According to DFT-PBEsol, As1 Cl1 I2 Zn3 (Pm, no. 6) (remark: doubtful) has an average electronic part of the relative permittivity of 5.915 and a long-wavelength refractive index n_∞ averaged over polarisation directions of 2.432.